Na2LiF3 (No. 71) by PBEsol (remark: doubtful) -> hole mass (harmonic mean over directions) 2.617 m_e
Mg2PI (No. 166) by PBEsol -> hole mass (harmonic mean over directions) 0.364 m_e, shear modulus (Hill average) 26.59 GPa, Young's modulus (Hill average) 67.34 GPa, elastic constant C11 108.6 GPa, elastic constant C12 28.54 GPa
rock-salt SrSe (No. 225), +1.5% strain along [001], no Poisson relaxation by PBEsol -> hole mass (harmonic mean over directions) 0.407 m_e, energy relative to the unstrained cell 1.993 meV/atom, uniaxial stress, positive in tension 1.454 GPa
HgZn2S3 (No. 156) by LDA -> hole mass (harmonic mean over directions) 0.270 m_e
LiZnF3 (No. 221) by r2SCAN (remark: doubtful) -> hole mass (harmonic mean over directions) 1.295 m_e
CaMg2Sb2 (No. 164), under biaxial strain of -1.5% in the (0001) plane by WC -> hole mass (harmonic mean over directions) 0.227 m_e
zinc-blende GaP, under biaxial strain of +0.75% in the (001) plane by PBEsol -> hole mass (harmonic mean over directions) 0.200 m_e, shear modulus (Hill average) 52.31 GPa, Young's modulus (Hill average) 129.3 GPa, energy relative to the unstrained cell 0.950 meV/atom, mean in-plane stress, positive in tension 1.034 GPa [observed: unstrained GaP (F-43m): hole mass = 0.5 m_e (298 K), shear modulus = 56.5 GPa; unstrained GaP (zincblende, F-43m): Young's modulus = 142.9 GPa (isotropic polycrystal average)]
ScAgO2 (No. 194) by AM05 -> hole mass (harmonic mean over directions) 1.713 m_e
AlB2N2P (I-4m2), -1.2% uniaxial strain along [100] by PBEsol -> hole mass (harmonic mean over directions) 0.355 m_e, energy relative to the unstrained cell 1.835 meV/atom, uniaxial stress, positive in tension -5.236 GPa
B6P (No. 166), under biaxial strain of +2.4% in the (0001) plane by PBEsol (remark: doubtful) -> hole mass (harmonic mean over directions) 0.704 m_e
cubic BAs (No. 216), under biaxial strain of +2.4% in the (111) plane by PBE -> hole mass (harmonic mean over directions) 0.250 m_e, energy relative to the unstrained cell 16.33 meV/atom, mean in-plane stress, positive in tension 7.400 GPa
3C-SiC (F-43m), +1.8% shear strain between [001] and [110] by GFN1-xTB (tight binding) -> hole mass (harmonic mean over directions) 0.758 m_e, energy relative to the unstrained cell 2.015 meV/atom, shear stress 3.185 GPa [observed: unstrained SiC (3C, F-43m): hole mass = 0.45 m_e]
InI (No. 63), under 4 GPa pressure by GLLB-SC -> hole mass (harmonic mean over directions) 0.111 m_e
Na2BeO2 (No. 139) by PBE (remark: doubtful) -> hole mass (harmonic mean over directions) 2.191 m_e
rock-salt MgS (Fm-3m) by PBEsol+D3(BJ) -> hole mass (harmonic mean over directions) 0.482 m_e
CaAlSiH (No. 156), with the lattice vectors of SrAlSiH by LDA (remark: doubtful: the gap is so narrow that the bands may be inverted) -> hole mass (harmonic mean over directions) 0.308 m_e